According to r2SCAN+D3(BJ), Cs2NaIrCl6 [Fm-3m, no. 225] (remark: without LO-TO splitting) has a top optical phonon of 334 cm⁻¹.
At the MACE-MPA-0 (machine-learned potential) level, La6Sn3O2 [I4/mmm, no. 139] (remark: without LO-TO splitting) shows a top optical phonon of 246 cm⁻¹.
At the PET-OMat-S (machine-learned potential) level, Hf3TaO [Pm-3m] (+1.5% uniaxial strain along [110]) (remark: without LO-TO splitting) shows a top optical phonon of 475 cm⁻¹.
At the r²SCAN level, Hf3N4 [C2/m, no. 12] (remark: without LO-TO splitting) shows a top optical phonon of 769 cm⁻¹.
According to r2SCAN+rVV10, TiSnPtSe6 [P312, no. 149] (under 3 GPa) (remark: without LO-TO splitting) has a top optical phonon of 246 cm⁻¹.
According to MACE-MPA-0 (machine-learned potential), Ti3C [Immm, no. 71] (remark: without LO-TO splitting) has a top optical phonon of 514 cm⁻¹.
At the GGA-PBEsol level, Be2Zn3Se4Te [Imm2] (remark: without LO-TO splitting) shows a top optical phonon of 527 cm⁻¹.
At the r²SCAN level, CdAlGaSe3Te [P1, no. 1] (+3% equibiaxial strain in (100), other strain components zero) (remark: without LO-TO splitting) shows a top optical phonon of 338 cm⁻¹.